[r2SCAN+U] Na2CaNiF6 [P21/c]: first-neighbor distance r(Ni–F) = 1.99 Å, first-neighbor distance r(Ca–F) = 2.21 Å, first-neighbor distance r(Na–F) = 2.28 Å
[r2SCAN] Bi1 F4 Tl1 [P21/m, monoclinic]: 6s-projected electron count per Tl site in the occupied bands = 1.8, Tl 6s-band center vs. VBM (occupied states) = -2.10 eV, 6p-projected electron count per Tl site in the occupied bands = 0.5, Tl 6p-band center vs. VBM (occupied states) = -2.88 eV, 6s-projected electron count per Bi site in the occupied bands = 1.9, Bi 6s-band center vs. VBM (occupied states) = -7.58 eV
[r2SCAN] Am4 Cu4 K2 S9 [C2/m, monoclinic]: density of states at the Fermi level = 0.46 per eV per atom
[r2SCAN+rVV10] KLi2SbCl6 [R-3]: 3p-projected electron count per K site in the occupied bands = 6.0, K 3p-band center vs. VBM (occupied states) = -12.32 eV, 5s-projected electron count per Sb site in the occupied bands = 2.0, Sb 5s-band center vs. VBM (occupied states) = -6.91 eV, 5p-projected electron count per Sb site in the occupied bands = 1.9, 3p-projected electron count per Cl site in the occupied bands = 5.6